DFT (PBEsol) predicts that the (001) Co2 Sc5 surface [#15] (film 6.3 angstroms in thickness) has a surface energy of 1.51 J/m2.

WC predicts that the (100) Nb1 Ru2 Ta2 W1 surface [#65] (film 4.4 angstroms in thickness) (remark: doubtful: it includes the strain energy of another functional's geometry) has a surface energy of 2.78 J/m2.

DFT-LDA gives the (110) surface of HfNbMn2 [P4/mmm] (6.5 Å film) (remark: doubtful: it includes the strain energy of another functional's geometry) a surface energy of 2.85 J/m2.

r2SCAN+rVV10 predicts that the (001) Ni1 Rh1 Y4 surface [#15] (film 5.0 angstroms in thickness) has a surface energy of 1.14 J/m2.